## the reaction (Cp)* → cyclo[CCHCHCHCH]* + H* on Ru(0001)
rev-vdW-DF2 results
C-H distance in the transition state (breaking bond): 1.68 Å
magnitude of the transition state's imaginary frequency (rigid slab): 866 cm-1
net Bader charge on the adsorbate in the transition state: -0.49 e
zero-point correction to the forward barrier: -0.17 eV